{"compound": "amorphous Al2O3 with 7.2 OH per nm²", "system": "reaction AlMe3 → AlMe2* + Me* (AlMe3 = trimethylaluminium) at a full inhibitor layer of acetic acid (bound by AcOH + OH* → C2H3O2* + H2O; 5.4 per nm²), less one molecule per cell,, 1.11 nm² cell, gas at 10 Pa", "method": "transition-state theory on rev-vdW-DF2//r2SCAN+rVV10", "remark": "not checked against measurements; from a constrained structure, not a true saddle; one patch of a glass that a learned potential made; the reference layer relaxed to a lower form; the slab has a lower form; with estimated vibrations", "log10 of the rate constant of the reaction from the adsorbed state in s⁻¹ (250 °C)": -10.4}
{"compound": "model SiOCH: methylated a-SiO2, 2.8 Si-CH3 nm⁻², 1.4 OH nm⁻²", "system": "reaction [C4H10O3Si]H* + RuO4 → [C4H10O3Si]RuO3(OH)* at a full inhibitor layer of butyltrihydroxysilane (bound by Si(nBu)(OH)3 → SiC4H11O3* + H*; 2.8 per nm²), less one molecule per cell,, 1.45 nm² cell, gas at 10 Pa", "method": "transition-state theory on rev-vdW-DF2//r2SCAN+rVV10", "remark": "not checked against measurements; an unconfirmed saddle; one patch of a glass that a learned potential made; the slab may have a lower form; with estimated vibrations", "log10 of the rate constant of the reaction from the adsorbed state in s⁻¹ (250 °C)": -1.0}
{"compound": "a-Si3N4 with 4.3 NH2/nm² and 4.3 NH/nm²", "system": "reaction NH2* + butanal → N=C4H8* + H2O, 1.16 nm² cell, gas at 10 Pa", "method": "transition-state theory on HSE06-D3(BJ)//r2SCAN+rVV10", "remark": "r2SCAN+rVV10 missed its lab check on sticking probabilities; its edge-sharing tetrahedra may be unusually reactive; one patch of a glass that a learned potential made; the slab has a lower form; with estimated vibrations", "log10 of the rate constant of the reaction from the adsorbed state in s⁻¹ (250 °C)": -2.8}
{"compound": "a-HfO2 slab with 6.7 surface OH per nm²", "system": "reaction O-H* + Ru(tmm)(CO)3 → O-Ru(CO)3(tmm·H)* (Ru(tmm)(CO)3 = tricarbonyl(trimethylenemethane)ruthenium) at a full inhibitor layer of acetylacetone (enol) (bound by Hacac + OH* → C5H7O2* + H2O; 3.3 per nm²), less one molecule per cell,, 1.19 nm² cell, gas at 10 Pa", "method": "transition-state theory on optB88-vdW//r2SCAN+rVV10", "remark": "not checked against measurements; a higher saddle may lie on the way; an unconfirmed saddle; one patch of a glass that a learned potential made; with estimated vibrations", "log10 of the rate constant of the reaction from the adsorbed state in s⁻¹ (250 °C)": -5.3}